DFT results

Calculations on a Si-on-N substitution (SiN) in InGaNAs in Pmc21 (1 in 8) with MACE-MPA-0+D3(BJ) (machine-learned potential) yield a ΔE_sub of 1.54 eV.

Calculations on a Cl-on-F substitution (ClF) (site 1 of 2) in sodium cobalt fluoride (NaCoF3) in Cmcm (1 in 18) with r2SCAN+rVV10 (remark: doubtful: the cell isn't fully relaxed) yield a ΔE_sub of 2.72 eV.

With HSE06, we obtain for a Co-on-Sc substitution (CoSc) in yttrium scandium oxide (YScO3) in Pnma (1 in 8) a ΔE_sub of 6.30 eV.

Calculations on a Ba-on-Sr substitution (BaSr) in Sr-Pt-Sn compound Sr2Pt3Sn in R-3m (1 in 8) with OFR2 yield a ΔE_sub of 0.29 eV.

Calculations on a Ni-on-Rh substitution (NiRh) in Mg-Fe-Rh-Pt compound MgFeRhPt in F-43m (1 in 8) with PET-OMat-S (machine-learned potential) yield a ΔE_sub of 0.60 eV.

With r2SCAN+D3(BJ)-ATM, we obtain for a Bi-on-Se substitution (BiSe) (site 2 of 3) in SrPSe3 in P21/c (1 in 24) a ΔE_sub of 2.40 eV.

Calculations on a Mg-on-Fe substitution (MgFe) in francium sodium iron chloride (Fr2NaFeCl6) in Fm-3m (1 in 4) with r2SCAN+rVV10 (remark: doubtful: it includes the strain energy of another functional's geometry) yield a ΔE_sub of -1.28 eV.

Calculations on Y substituting for Zr in ZrTa2SiC4 in P3m1 (1 in 4) with HSE06 yield a ΔE_sub of 0.72 eV.

With PBEsol, we obtain for Be substituting for Pd in Pd3In in Pm-3m (1 in 24) a ΔE_sub of -0.27 eV.

With HSE06, we obtain for a Rh-on-Co substitution (RhCo) (6-fold site) in Sc-Co-In compound Sc3Co2In4 in P-6 (1 in 6) (remark: doubtful: it includes the strain energy of another functional's geometry) a ΔE_sub of -1.73 eV.

Calculations on a Zr-on-Ti substitution (ZrTi) in magnesium titanium nitride (MgTi3N) in R-3m (1 in 21) with r2SCAN yield a ΔE_sub of 0.16 eV.

Calculations on a La-on-Ba substitution (LaBa) in Ba-Ir-Cu compound BaIrCu in C2/m (1 in 12) with PBEsol yield a ΔE_sub of -0.70 eV.

Calculations on a Bi-on-Ge substitution (BiGe) (site 1 of 3) in Ge5Si7 in P2 (1 in 10) with PET-OMat-S (machine-learned potential) yield a ΔE_sub of 1.39 eV.

With r2SCAN, we obtain for a Li-on-Cu substitution (LiCu) in yttrium copper silicide (Y3Cu4Si4) in C2/m (1 in 12) a ΔE_sub of 0.08 eV.

With PBEsol, we obtain for a Mo-on-Hf substitution (MoHf) in scandium hafnium phosphide (ScHfP2) in I41/amd (1 in 8) a ΔE_sub of 2.69 eV.

Calculations on Zn substituting for B in LaBS3 in C2/m (1 in 8) with PBEsol yield a ΔE_sub of 1.04 eV.

With HSE06, we obtain for a Nb-on-Hf substitution (NbHf) in hafnium cobalt silicide (HfCoSi) in Pnma (1 in 8) (remark: doubtful: it includes the strain energy of another functional's geometry) a ΔE_sub of 0.20 eV.

Calculations on an As-on-Ge substitution (AsGe) (next to 3 Hf and 6 Ru) in hafnium ruthenium germanide (HfRuGe) in Cc (1 in 12) with HSE06 yield a ΔE_sub of -0.21 eV.

Calculations on Cu substituting for Hg in HgZnSe2 in I-42d (1 in 10) with optB88-vdW (remark: doubtful: it includes the strain energy of another functional's geometry) yield a ΔE_sub of 0.42 eV.

With optPBE-vdW, we obtain for a Cl-on-S substitution (ClS) (site 3 of 4) in Hg2Zn3S4Se in Cm (1 in 20) (remark: doubtful: it includes the strain energy of another functional's geometry) a ΔE_sub of 0.00 eV.

With BEEF-vdW, we obtain for a P-on-Sb substitution (PSb) in paraelectric SbSI in Pnma (1 in 8) (remark: doubtful: it includes the strain energy of another functional's geometry) a ΔE_sub of 0.67 eV.

Calculations on a Ni-on-Se substitution (NiSe) in β-GaSe (1 in 16) with LDA (remark: doubtful: it includes the strain energy of another functional's geometry) yield a ΔE_sub of 3.09 eV.

Calculations on a S-on-C substitution (SC) in TiNb3CN3 in Pm-3m (1 in 4) with r2SCAN+SOC (remark: doubtful: it includes the strain energy of another functional's geometry) yield a ΔE_sub of 1.17 eV.

Calculations on Ga substituting for Ge in Zr5GeSb3 in P63/mcm (1 in 4) with r2SCAN+SOC (remark: doubtful: it includes the strain energy of another functional's geometry) yield a ΔE_sub of 0.11 eV.

Calculations on a N-on-C substitution (NC) in GeSiCSn in I212121 (1 in 8) with PBEsol yield a ΔE_sub of -0.88 eV.

With HSE06, we obtain for a Ni-on-Au substitution (NiAu) (site 1 of 3) in Au-Cu compound Au5Cu3 in Cmmm (1 in 20) a ΔE_sub of 0.39 eV.

Calculations on Pd substituting for Ta in L12 TaRh3 in Pm-3m (1 in 8) with r2SCAN+SOC yield a ΔE_sub of 3.41 eV.

Calculations on a Pb-on-Sb substitution (PbSb) (site 1 of 3) in barium silver zinc antimonide (Ba2AgZn3Sb4) in C222 (1 in 12) with PET-OMAD-S (machine-learned potential) (remark: doubtful) yield a ΔE_sub of 0.35 eV.

With LDA, we obtain for a Te-on-S substitution (TeS) (site 2 of 4) in mercury zinc sulfide (Hg3Zn4S7) in I-4m2 (1 in 14) (remark: doubtful: it includes the strain energy of another functional's geometry) a ΔE_sub of 0.97 eV.

Calculations on a Zr-on-Y substitution (ZrY) in yttrium gold silicide (YAuSi) in P63mc (1 in 8) with PBEsol yield a ΔE_sub of 0.98 eV.

With PBEsol, we obtain for a Sb-on-As substitution (SbAs) (site 1 of 2) in hafnium arsenide (Hf2As) in P31m (1 in 9) a ΔE_sub of 1.68 eV.

Calculations on O substituting for N (next to 3 Ga and 3 In) in Sc3In2GaN6 in P-3m1 (1 in 18) with PBEsol yield a ΔE_sub of -2.78 eV.